Simulation summary

DFT (LDA) predicts that ordered Cs<sub>0.5</sub>Rb<sub>0.5</sub>Ag<sub>3</sub>Te<sub>2</sub> in C2/m (+0.8% strain applied along the [001] axis) (remark: doubtful: the result may have an error that comes from the set-up or the analysis) has a directional harmonic mean hole mass ⟨1/m<sub>h</sub>*⟩⁻¹ of 0.582 m0. GLLB-SC predicts that Ba<sub>2</sub>ZnO<sub>3</sub> in Immm (+1% strain applied along the [100] axis) (remark: doubtful) has a directional harmonic mean hole mass ⟨1/m<sub>h</sub>*⟩⁻¹ of 1.659 m0. DFT-r2SCAN gives CsRbAgBi in Amm2 a directional harmonic mean hole mass ⟨1/m<sub>h</sub>*⟩⁻¹ of 2.917 m0, a Voigt–Reuss–Hill shear modulus of 5.23 GPa, a modulus of elasticity (Hill average) of 13.98 GPa, a total-energy difference E − E_P21/m of 10.27 meV atom⁻¹ and an isotropic Poisson ratio (VRH) of 0.336. DFT-r2SCAN predicts that LuAgOSe in P4/nmm has a directional harmonic mean hole mass ⟨1/m<sub>h</sub>*⟩⁻¹ of 0.601 m0, a Voigt–Reuss–Hill shear modulus of 40.98 GPa, a modulus of elasticity (Hill average) of 106.8 GPa, an elastic constant C<sub>11</sub> of 176.5 GPa and an elastic constant C<sub>12</sub> of 80.21 GPa.